DFT results

| crystal | symmetry | method | net moment [μB/atom] |
|---|---|---|---|
| rhombohedral potassium ruthenium osmium oxide (K2RuOsO6) | R3 | r2SCAN+rVV10 | 0.0 |